DFT results

fergusonite LuNbO4 (space group C2/c), gap: HSE06 | the Bethe-Salpeter equation (on r²SCAN's bands, from HSE06's gap) | first bright exciton energy (based on the HSE06 gap) 4.79 eV
I3P (space group P63cm), gap: HSE06 | the Bethe-Salpeter equation (on r²SCAN's bands, from HSE06's gap) | first bright exciton energy (based on the HSE06 gap) 2.55 eV
HNaS (space group R3m), gap: HSE06 | the Bethe-Salpeter equation (on r²SCAN's bands, from HSE06's gap) | first bright exciton energy (based on the HSE06 gap) 3.93 eV
BrN3Rb2 (space group I4/mmm), gap: HSE06 | the Bethe-Salpeter equation (on r²SCAN's bands, from HSE06's gap) | first bright exciton energy (based on the HSE06 gap) 4.80 eV
O3SnTi (space group P-31m), gap: HSE06 | the Bethe-Salpeter equation (on r²SCAN's bands, from HSE06's gap) | first bright exciton energy (based on the HSE06 gap) 2.66 eV
CuLi4P3Ti (space group Imm2), gap: HSE06 | the Bethe-Salpeter equation (on r²SCAN's bands, from HSE06's gap) | first bright exciton energy (based on the HSE06 gap) 1.80 eV
NaO5PTi (space group Cc), gap: HSE06 | the Bethe-Salpeter equation (on r²SCAN's bands, from HSE06's gap) | first bright exciton energy (based on the HSE06 gap) 3.63 eV
GeBrF (space group P212121), gap: HSE06 | the Bethe-Salpeter equation (on r²SCAN's bands, from HSE06's gap) | first bright exciton energy (based on the HSE06 gap) 3.87 eV
Br6InKZr (space group R3), gap: HSE06 | the Bethe-Salpeter equation (on r²SCAN's bands, from HSE06's gap) | first bright exciton energy (based on the HSE06 gap) 2.42 eV